Calculated properties

Task: estimate the r²SCAN on HSE06 geometries result for the Y_{Zr}-Nb_{Zr} complex in monoclinic ZrO₂ (charge +1, spin 1/2, about C1 symmetry, nucleus: Zr with 7 O at 2.07 to 2.19 Å, 2.19 Å from the atom with the most spin).
Answer: quadrupole coupling eQVzz/h of ⁹¹Zr -23.5 MHz and net spin on the atom (in its Voronoi cell) -0.016 electrons

Task: estimate the r²SCAN on HSE06 geometries result for the Ta_{Hf}-Ga_{Hf} complex in ordered Hf₀.₅Zr₀.₅O₂ [Pc] (polar orthorhombic phase, Hf and Zr in alternate (001) planes, charge +1, spin 1/2, about C1 symmetry, nucleus: Zr with 7 O at 2.01 to 2.35 Å, 2.35 Å from the atom with the most spin) (remark: a lower, rearranged state exists).
Answer: quadrupole coupling eQVzz/h of ⁹¹Zr -43.8 MHz and net spin on the atom (in its Voronoi cell) -0.008 electrons

Task: estimate the HSE06 result for Zr on Y's site in cubic Y2O3 [Ia-3] (charge 0, spin 1/2, on the Y site with 6 O at a mean 2.28 Å, about C3 symmetry, nucleus: Zr with 6 O at 2.17 to 2.25 Å, part of the defect and with the most spin) (remark: not checked against measurements).
Answer: quadrupole coupling eQVzz/h of ⁹¹Zr -28.7 MHz and field-gradient asymmetry η 0.00

Q: What does DD-PBE0 on HSE06 geometries give for the Y_{Zr}-N_{O} complex in ZrSiO₄ [I4₁/amd] (charge 0, spin 1, about Cs symmetry, nucleus: Zr with 7 O at 2.06 to 2.30 Å and 1 N at 2.26 Å, 2.26 Å from the atom with the most spin)?
A: The quadrupole coupling eQVzz/h of ⁹¹Zr is -16.0 MHz and the net spin on the atom (in its Voronoi cell) is -0.018 electrons.

Q: What does DD-PBE0 on HSE06 geometries give for the Zr_{Hf}-Sn_{Hf} complex in monoclinic HfO₂ [P2₁/c] (charge -1, spin 1/2, about C1 symmetry, nucleus: Zr with 7 O at 2.02 to 2.27 Å, part of the defect, 3.87 Å from the atom with the most spin) (remark: this charge is never the stable one)?
A: The quadrupole coupling eQVzz/h of ⁹¹Zr is -26.8 MHz and the net spin on the atom (in its Voronoi cell) is 0.017 electrons.

Q: What does DD-PBE0 on HSE06 geometries give for the Zr_{Al}-Y_{Al} complex in 2H-AlN (charge -1, spin 1, about Cs symmetry, nucleus: Zr with 5 N at 2.10 to 2.79 Å, part of the defect and with the most spin) (remark: not checked against measurements; sensitive to the k-mesh)?
A: The quadrupole coupling eQVzz/h of ⁹¹Zr is -30.8 MHz.